DFT results

ωB97M-V/SMD//B3LYP-D4 run on attack of HF(aq) that breaks the Si–N bond of Si(NH₂)(OH)₂-NHSiH₃ (a cluster representing silicon nitride), 3 further explicit waters, etchant at 1 mol/L, associative path (remark: this method missed its lab check) finished: electronic energy of the reactant complex relative to the isolated reactants = -68.8 kJ/mol, electronic energy of the first saddle point (Si–F bond formation) measured from the separated reactants = -55.2 kJ/mol, ΔE_el (separated reactants → INT1 adduct) = -117.2 kJ/mol, TS2 electronic energy (H transfer, vs. free reactants) = -53.8 kJ/mol, ΔE_elec of INT2 (adduct) vs. separated reactants = -61.7 kJ/mol, relative electronic energy of TS3 (transfer of 2 H, separated reactants = 0) = -53.2 kJ/mol
RPBE//r2SCAN+rVV10 run on monolayer MoS2, after adsorbing 2.9 F per nm², reaction HF(g) → F(surface) + 1/2 H2(g), 1.40 nm² cell (remark: not checked against measurements; a rebuilt layer, which a real surface needn't reach; its electronic state is in doubt) finished: average reaction energy from zero to this coverage = 1.53 eV
RPBE//rev-vdW-DF2 run on reaction Mo(acac)3(g) + 9/2 O2(g) → Mo(s) + 15 CO(g) + 21/2 H2(g), acac: acetylacetonate (remark: this method missed its lab check, putting depositions too far uphill) finished: electronic energy of reaction = 1.21 eV, reaction Gibbs energy at 200 °C with all gaseous species at partial pressures of 1 bar = -15.38 eV, reaction Gibbs energy at 300 °C with all gaseous species at partial pressures of 1 bar = -18.24 eV, reaction Gibbs energy at 400 °C with all gaseous species at partial pressures of 1 bar = -21.10 eV
optB88-vdW//rev-vdW-DF2 run on CCH₂CH₂CH(O)CHC + O → CCH₂CHCH(O)CHC + OH reaction with all species adsorbed on Ru(0001) (remark: the same calculation in rev-vdW-DF2 missed its lab check) finished: activation energy E_a (reference: reactants adsorbed separately) = 2.31 eV
optB88-vdW//r2SCAN+rVV10 run on O-terminated TiN(111) with 1 ML O on the sites of the next N layer and H on 1/3 of the O atoms, trichloro(cyclopentadienyl)hafnium adsorbed, 0.93 nm² cell (remark: not checked against measurements) finished: molecular ΔE_ads (negative for binding) = -1.01 eV
r2SCAN + T-matrix and Boltzmann transport run on ZnInGaO4 (R3m), Ge on In's site, ordered model, charge +1, no free-carrier scattering, averaged over directions (remark: this method missed its lab check on dopants that give free carriers; the defect's scattering is probably a little low; the real, disordered material conducts heat much less well) finished: phonon thermal conductivity at room temperature and a defect density of 1 × 10¹⁷ cm⁻³ = 24.8 W/m-K, lattice thermal conductivity at room temperature for a defect concentration of 1 × 10¹⁸ cm⁻³ = 24.7 W/m-K, lattice thermal conductivity κ_l (300 K, 1e19 defects/cm³) = 24.5 W/m-K, lattice heat conductivity for 1 × 10²⁰ defects per cubic centimetre at room temperature = 22.9 W/m-K, phonon heat conductivity for 1 × 10²¹ defects per cubic centimeter at room temperature = 16.7 W/m-K
rev-vdW-DF2//r2SCAN+rVV10 run on fluorinated α-phase Al₂O₃(0001) with 10.2 F per square nanometre, reaction Al* + CO(g) → Al(CO)* at a top Al atom (originally bonded to 3 F and 3 O), in a rebuilt form of the surface, 1.37 nm² cell (remark: not checked against measurements; the starting site has a lower form; the surface has many rebuilt forms, and lower ones may exist) finished: reaction energy ΔE for taking up the ligand = -0.80 eV
r²SCAN run on cobalt at a Σ = 7 (111) twist boundary in an fcc copper bicrystal, substituting on the most compressed Cu site, one solute atom per 1.16 nm² (remark: this method missed its lab check) finished: segregation energy relative to a substitutional site in bulk Cu (negative = favorable segregation) = 0.01 eV
transition-state theory on optB88-vdW//r2SCAN+rVV10 run on a-SiO₂ (4.1 OH/nm²), (2,4-dimethylpentadienyl)(ethylcyclopentadienyl)ruthenium adsorbed on a full inhibitor layer of bis(dimethylamino)dimethylsilane (bound by SiMe2(NMe2)2 + H* → SiC4H12N* + C2H7N; 2.1 per nm²), less one molecule per cell,, 1.45 nm² cell, gas at 10 Pa (remark: not checked against measurements; one patch of a glass that a learned potential made; the reference layer relaxed to a lower form; the slab has a lower form; with estimated vibrations) finished: log₁₀ of the equilibrium fractional surface coverage of the undissociated molecule at 250 °C, reactions excluded = -4.4
r2SCAN+rVV10 run on polar o-HfO₂ with 6.25% of the cations replaced by Si, stress-free, one quasi-random Hf30Si2O64 cell (remark: not checked against measurements) finished: unit-cell dimension a = 5.270 Å, lattice constant b = 4.988 Å, lattice parameter c = 5.017 Å
PBEsol + Landauer transport run on Σ9 (114)[1-10] symmetric tilt grain boundary in bcc Nb (remark: the same calculation in r2SCAN missed its lab check; a lower structure may exist) finished: areal resistance = 0.662 fΩ m², mean electron reflectivity = 56.2 %, G/A (Landauer) = 0.8488 ×10¹⁵ S/m²
r2SCAN + T-matrix and Boltzmann transport run on monoclinic HfO2 (P21/c), Nb on Hf's site, charge +1, no free-carrier scattering, 1e20 defects/cm³, averaged over directions (remark: this method missed its lab check on dopants that give free carriers; the host's anharmonic force constants fit less well than usual) finished: κ_L (300 K, defect mass perturbation only) = 12.6 W/m-K